DFT results

* ScNiPt$_{2}$ (P4/mmm): r2SCAN largest atomic moment 0.60 μB, magnetisation 0.12 T, size of the spin polarisation at Fermi level 65 %, lead of parallel spins over the best other order 41 meV per magnetic atom